harmonic phonons (r2SCAN+U, with PBEsol+U's Born charges) predicts that Y3Cu8MgO16 (P1) (element: Mg) has a one-dimensional root-mean-square displacement of magnesium at 0 K from r2SCAN+U of 0.0608 Å and a one-dimensional root-mean-square displacement of magnesium at 298 K from r2SCAN+U of 0.099 Å.